crystal; case; theory; remark; result
Zn at the Ru/TiN coincidence phase boundary, (0001) plane of Ru against the Ti-terminated (111) plane of TiN; area per solute 1.01 nm², supercell with 16:13 surface cells, rotation angle 13.9°, in-plane strains in TiN of 0.3% and 0.3%; r²SCAN; "not checked against measurements; an idealized interface, with no sites tried inside the TiN; the conductor would break within itself first"; E_seg,FS (solute, bulk Ru substitutional site to Ru fracture surface, negative if bound) -1.26 eV
Ta in hcp Ru at the symmetric tilt grain boundary with boundary plane (11-22) and rotation axis [1-100]; 1 solute atom per 0.95 nm²; r²SCAN; "not checked against measurements; the host has moments that may be an artifact"; surface segregation energy from a substitutional site in bulk Ru, solute left at its as-cleaved site (negative if bound) -0.14 eV